Calculated properties

1. MnTiVSe4 (space group P1), Sn substituting for Ti, 1 in 4: HSE06 theoretical largest Eg near the Fermi energy 0.947 eV, theoretical E_gap (HOMO-LUMO) 0.947 eV, total magnetic moment per cell 0.000 μB, maximum atom-resolved spin moment 4.548 μB